First-principles data

A two-dimensional structure of Sn3Ge3S4Se8 was studied in WC (remark: doubtful: it includes the strain energy of another functional's geometry), where its mixing enthalpy ΔH_mix with respect to Sn3S2Se4 and Ge3S2Se4 in the same 2D structure equals 18.65 meV per atom.